DFT results

Hf1 O6 Pb2 Zr1 in #123 / revPBE (remark: doubtful: it includes the strain energy of another functional's geometry) / formation enthalpy: -2.42 eV atom⁻¹